Computed values

Ba2Si (Pnma); r2SCAN meta-GGA; magnetic moment 0.0 μB/atom
Na3MoO4Cl (No. 129); r2SCAN meta-GGA; calculated band gap 4.8 eV